Within LDA on rescaled PBEsol geometries, the [1-10] step on the (110) surface of Ir in #225 (obtained from the unreconstructed stepped (3 3 -1) surface with single-layer steps and 5.8 Å terraces) (remark: rough, as it depends on the slab's thickness; such dipoles came out smaller than the few measured ones) is found to have a step dipole moment per repeat unit (positive when it reduces the work function) of -0.042 D. Mo$_\text{Zn}$ in ordered ZnSe$_{0.25}$S$_{0.75}$ in #215 (ordered alloy) was studied in DD-RSH-CAM, where its zero-phonon line for hole capture in charge state 0 equals 2.10 eV, its E$_{rel}$ (h⁺ capture at q = 0) equals 0.36 eV, its ⟨ħω⟩ (h⁺ capture, initial q = 0) equals 32 meV, its lower bound to the Huang-Rhys S factor for hole capture at a centre in charge state 0 equals 11.2, its crossing-point barrier for nonradiative multiphonon hole capture by the center in charge state 0 equals 2.10 eV and its peak emission energy E$_{em}$ for hole capture at charge 0 (if radiative) equals 1.74 eV. The F$_\text{i}$–Be$_\text{Si}$ pair in 4H-SiC (4H polytype, charge -1, C1 symmetry, atom: the defect's F, with 1 C and 1 Be as neighbours) was studied in r²SCAN, where its C–F–Be bond angle equals 149 deg. Within PBEsol at r2SCAN's lattice, the Cu$_\text{Zn}$–Al$_\text{Zn}$ pair in wurtzite ZnO in #186 (charge +1, Cs symmetry, local vibrational mode: the 3rd highest of 7, mainly a stretch of O-Al) (remark: its lab check passed, but had no case like this) is found to have a harmonic frequency of 662 cm-1. Within r2SCAN-D4//ωB97X-D3(BJ), the gas-phase dissociative electron attachment e⁻ + PH(NEtMe)2 → PH(NEtMe) + NEtMe⁻ (remark: not checked against measurements) is found to have a reaction threshold energy from thermochemistry at 0 K of 1.99 eV. The V$_\text{Al}$–Zr$_\text{Al}$ pair in wurtzite AlN in #186 (charge +1, spin 3/2, about Cs symmetry, nucleus: Al with 4 N at 1.87 to 1.88 Å, 1.87 Å from the atom with the most spin, mean of 2 alike) was studied in HSE06 (remark: the ground state is unsure; the sign means little, as η is near 1), where its ²⁷Al nuclear quadrupole coupling constant (NQCC) equals -2.43 MHz and its η$_{Q}$ equals 0.91. Within r²SCAN, O at a vacancy trap on the C sublattice of V$_{2}$AlC in #194 (vacancy creation plus O insertion beside 6 V, H$_{2}$O dissociating to supply O and give off H$_{2}$, removed C at the pure element's chemical potential) (remark: not checked against measurements) is found to have an energy of solution ΔE$_{sol}$ (ZPE not included) of 0.53 eV and a ZPE-corrected solution energy of 0.32 eV. the gas-phase reaction MoH2Cp2 + SiH(NH2)3 → MoH3Cp + Si(NH2)3(cyclo[CHCHCHCHCH]) (second reactant: a molecular model of a hydride on nitride; surface modeled: silicon nitride) was studied in ωB97X-D3(BJ) (remark: another of the model's groups binds in the highest saddle, which may lie too low), where its entropy of activation at 298 K and 1 bar relative to the separated reactants on the triplet path equals -156.6 J/(mol K) and its ZPE correction to ΔH‡ (triplet surface, relative to separated reactants) equals -5.5 kJ mol⁻¹.